Calculations on Ni₇Cd₂B₇ (space group Imma, no. 74) with r2SCAN yield a formation energy from the elements of -0.19 eV atom⁻¹. With r2SCAN, we obtain for LaHoAl₄ (space group P6/mmm, no. 191) a formation energy from the elements of -0.53 eV atom⁻¹.